DFT results

Q: What does PBE+D3(BJ) give for the Sr-Ga compound SrGa₃ (Pm3̄m, No. 221)?
A: The formation energy from the elements is -0.23 eV per atom.